Computed values

PBEsol gives MoNi8 in I4/mmm a theoretical energy band gap of 0.00 eV.